Nb6RuPd(100) surface (Pm-3) was studied in r2SCAN meta-GGA (remark: on the Nb2Pd side of (100), next to Nb), where its ΔE‡_diss(H2O*, r²SCAN) equals 0.28 eV, its DFT-r2SCAN energy of side-by-side H2O dissociation products equals -2.55 eV and its r2SCAN TS energy for H2O dissociation relative to the gas-phase molecule and clean surface equals -0.681 eV.

Within r2SCAN meta-GGA, the (100) surface of rock-salt SrTe (Fm-3m) (remark: on (100), next to Sr and Te) is found to have a ΔE‡_diss(H2*, r²SCAN) of 1.90 eV, a r2SCAN activation energy for H2 dissociation from the gas phase of 1.823 eV, a DFT-r2SCAN energy of side-by-side H2 dissociation products of 1.78 eV and a r2SCAN TS energy for H2 dissociation relative to the gas-phase molecule and clean surface of 1.82 eV.

SrCa2F6 (I4/mmm) was studied in r2SCAN meta-GGA, where its density equals 3.63 g/cm³, its energy relative to competing phases equals 14 meV per atom and its E_coh equals 5.48 eV per atom.

Within TASK, MgZrN2 (I41/amd) is found to have a calculated band gap of 1.41 eV.

Within r2SCAN, against HSE06's band edges, Ag replacing In in InAlP2 (P-4m2) is found to have an EC − ED of 2.00 eV, a min(ET − EV, EC − ET) for the deepest defect level of 1.10 eV, a defect emission peak energy of 0.93 eV and a classical barrier for nonradiative carrier capture of 1.31 eV.

Within r2SCAN meta-GGA, Fe5B2 (C2/c) is found to have a bulk modulus K of 199 GPa.

Sr3Pt3Zn2 (Cmcm) was studied in r2SCAN meta-GGA, where its modulus of rigidity (G) equals 28 GPa and its modulus of elasticity equals 74 GPa.

SrZn7Si8Sb4As12 (P1) (spin polarisation off) was studied in r2SCANh, where its volume equals 23.4 A^3/atom.

Within r2SCAN+rVV10, AlSiSe3 (P-31m) is found to have a volume of 22.8 A^3/atom.

In2GaAs3 (I-4m2) was studied in r2SCAN+rVV10, where its volume equals 26.2 A^3/atom.

Within r2SCAN meta-GGA, MnRh5Zn6 (Immm) is found to have a bulk modulus K of 175 GPa.

Within r2SCAN meta-GGA, the (311) surface of Sr6PbO8 (Fm-3m) is found to have a γ_surf of 1.08 J/m².

Ag5Ga(10-10) surface (P-62m) was studied in r2SCAN+rVV10, where its vacuum work function equals 4.47 eV.

NaTl3Se4 (P2/c) was studied in HSE06 hybrid DFT, where its calculated band gap equals 0.00 eV.

Hf5TaC6 (C2/m) was studied in r2SCAN meta-GGA, where its volume equals 12.2 A^3/atom.

Pb15HfZr16O48 (Cm) was studied in r2SCAN meta-GGA, where its volume equals 14.4 A^3/atom.

Ru7B3 (P63mc) was studied in DFT-LDA, where its ΔEf equals -0.12 eV per atom.

Within r2SCAN meta-GGA, MnNi7 (P4/mmm) is found to have an rms Fermi velocity of 3.50 10⁵ m/s, an ωp,a of 5.67 eV, a plasma frequency along the b axis of 5.67 eV and a plasma energy along the c direction of 5.75 eV.

Within r2SCAN meta-GGA, Y8Sc24N32Br (P1) (spin polarisation off) is found to have a density of 4.77 g/cm³, an E_coh of 6.33 eV per atom and a density of states at the Fermi level of 0.06 per eV per atom.

Y4BSe3(201) surface (Cmmm) was studied in r2SCAN meta-GGA (remark: on (201), with the saddle 1.93 eV below the gas), where its r2SCAN activation energy for N2 dissociation from the gas phase equals 0.00 eV.

CuAl15Sn8O32 (P1) was studied in r2SCAN meta-GGA, where its modulus of rigidity (G) equals 36 GPa and its modulus of elasticity equals 93 GPa.

Zr2MoIn(001) surface (P4/mmm) was studied in RPBE, where its Ead of N using RPBE equals -2.11 eV.

Within r2SCAN+rVV10, HgZn3Te4 (P-43m) is found to have a volume of 29.7 A^3/atom.

ZrNb5C5(010) surface (C2/m) was studied in DFT (PBEsol), where its vacuum work function equals 3.70 eV.